First-principles data

## PtGeSb2Te5 (space group P3m1), tin substituting for antimony (site 1 of 2), 25% Sn
DFT-LDA results
near-Fermi-level density of states (DOS, window half-width ≈ 0.4 eV): 0.461 states/eV per atom

## bcc Sr(311), 9.4 Å film
AM05 results
theoretical Eg: 0.00 eV
measured: bulk Sr (phase not stated): band gap 0 eV (metallic, no gap)

## Ti2CN (space group R-3m), neutral carbon vacancy, 28-atom cell, from the pure elements
GGA-PBEsol results
E_form: 0.81 eV

## Si3Ge2Sn(11-20) (space group P3m1), 8.0 Å film, hydrogen-capped
GGA-PBEsol results
theoretical Eg: 1.05 eV

## YRe2 (space group P6_3/mmc)
PET-MAD-S 1.6 (machine-learned potential) results
ΔEf: -0.25 eV atom⁻¹
measured: formation enthalpy -32.45 kcal/mol (298 K)

## Ag2PdSn(100) (space group Pmmn), 9.3 Å film
GGA-PBE results
near-Fermi-level density of states (DOS, window half-width ≈ 0.2 eV): 0.363 states/eV per atom

## Ta2W2Mo(010) (space group Cm), 6.7 Å film
r²SCAN results
theoretical Eg: 0.00 eV

## stishovite (SiO2) (space group P42/mnm), (110) surface, 8.9 Å film
WC results
E_vac − E_CBM: 4.19 eV
measured: SiO2 (amorphous): electron affinity 0.9 eV (298 K)